DFT results

Crystal, Symmetry, System, Theory, Remark, Result
H/Si(001)-(2×1) (fully covered apart from the reacting sites), -, "band of the umbrella of GeH3 bonded to Ge (one mode per cell) at the reacting site after the step Ge2H6(g) → Ge2H5* + H* (at the two atoms of one dimer (bare Ge and bare Ge)), simulation cell of 2.4 nm²", r²SCAN+rVV10, not checked against measurements; the product may have lower forms, IR intensity per cell with the field normal to the surface 1.9 km/mol
ordered Hf0.5Zr0.5O2, "Pc, no. 7", "aluminum-vacancy pair (Al_{Zr}–V_{O}), polar orthorhombic phase, Hf and Zr in alternate (001) planes, charge 0, spin 1/2, on the O site with 2 Hf and 2 Zr at a mean 2.19 Å, about C1 symmetry, nucleus: Al with 6 O at 1.90 to 2.14 Å, part of the defect, 3.8 Å from the atom with the most spin", r²SCAN on HSE06 geometries, the isotropic part lacks core polarization, isotropic hyperfine parameter a for ²⁷Al 0.74 MHz; ²⁷Al anisotropic hyperfine constant b (A∥ = a + 2b) 0.35 MHz